Calculated properties

PBEsol on HSE06 geometries predicts that a defect pair of interstitial F and a Si monovacancy in 4H-silicon carbide in P63mc (4H polytype, charge 0, spin 3/2, on the hexagonal site of Si, about Cs symmetry, nucleus: C with 3 Si at 1.83 to 1.84 Å, with the most spin, mean of 3 alike) (remark: a state with opposed spins is lower; not HSE06's ground state) has an A_iso(¹³C) of 28.3 MHz, a ¹³C anisotropic hyperfine parameter b (A∥ = a + 2b) of 20.1 MHz and a Voronoi atomic spin population ρ of 0.670 electrons.